Computed values

* an O vacancy with added H near the interface of amorphous HfO2 on amorphous Al2O3, 0.9 Å into the amorphous Al2O3 from interface 1: HSE06 (remark: one site in one model; a lower structure may be missing; the passivant doesn't stay bonded at the defect; a nearby site is lower; a lower state of another sort isn't counted; includes a wider rearrangement of the stack; its depth differs with its charge; not checked against measurements) binding energy Eb referenced to an isolated H atom, positive for a bound state, for the Fermi level at the valence band maximum of amorphous HfO₂ 4.98 eV